Q: What does r2SCAN+rVV10 give for the (201) surface of pyrite-type MgTe2 (Pa-3)?
A: The surface energy γ is 0.56 J m⁻².

Q: What does r2SCAN+rVV10 give for a (100) slab of Zn2CdMg2Se5 (Imm2)?
A: The surface energy γ is 0.55 J m⁻².

Q: What does r2SCAN+rVV10 give for the (10-1) surface of Ca3Ga2P4 (C2/c)?
A: The surface energy γ is 0.71 J m⁻².

Task: estimate the r²SCAN result for a (110) slab of Bi4CaO9 (P2/c).
Answer: surface energy γ 0.62 J m⁻²

Task: estimate the r²SCAN result for a (100) slab of Nb4TaBa2O9 (P4/mmm).
Answer: surface energy γ 1.33 J m⁻²

Q: What does r2SCAN+rVV10 give for a (101) slab of Sc2CaTe4 (C2/m)?
A: The surface energy γ is 0.48 J m⁻².

Q: What does r²SCAN give for a (110) slab of Zn2AgCu (P4/mmm)?
A: The surface energy γ is 1.23 J m⁻².

Q: What does r²SCAN give for a (110) slab of FeMnB (C2/m)?
A: The surface energy γ is 2.38 J m⁻².

Task: estimate the r²SCAN result for a (201) slab of Pd4SrSi2 (P42/mnm).
Answer: surface energy γ 1.19 J m⁻²

Task: estimate the PBEsol result for a (103) slab of Hg2GeSiAs4 (I-4).
Answer: surface energy γ 0.54 J m⁻²

Task: estimate the r²SCAN result for a (221) slab of RuCoMn6 (Cmmm).
Answer: surface energy γ 2.04 J m⁻²

Task: estimate the r2SCAN+rVV10 result for a (10-1) slab of P4O7S (P-1).
Answer: surface energy γ 0.13 J m⁻²

Task: estimate the r²SCAN result for a (10-11) slab of hexagonal Laves phase Ir2Mg.
Answer: surface energy γ 1.93 J m⁻²

Q: What does r2SCAN+rVV10 give for a (01-15) slab of Bi4Te (P-3m1)?
A: The surface energy γ is 0.46 J m⁻².

Task: estimate the r2SCAN+rVV10 result for the (10-17) surface of Pb2SeS (R-3m).
Answer: surface energy γ 0.46 J m⁻²

Q: What does r²SCAN give for a (110) slab of SnNiHf half-Heusler (spin-unpolarized)?
A: The surface energy γ is 2.11 J m⁻².